Simulation summary

With PBEsol, we obtain for the point defect V_As^{0} (site 3 of 3) in indium aluminum arsenide In5AlAs6 (#157) (36-atom supercell, referenced to the pure elements) (remark: doubtful) an energy of formation of 2.24 eV.
Calculations on a neutral Sb-on-P antisite (site 3 of 4) in Ga3Al3P4Sb2 (Cm) (36-atom cell, from the pure elements) with PBEsol yield an energy of formation of 0.85 eV.
With HSE06, we obtain for a neutral Fe-on-Pt antisite (next to 4 Fe, 4 Ni and 4 Pt) in Fe2Pt3Ni3 (I4122) (32-atom cell, from the pure elements) (remark: doubtful: it includes the strain energy of another functional's geometry) an energy of formation of 0.35 eV.
With PBEsol, we obtain for the point defect Be_i^{0} in beryllium zinc selenide BeZnSe2 (#115) (32-atom supercell, referenced to the pure elements) an energy of formation of 3.13 eV.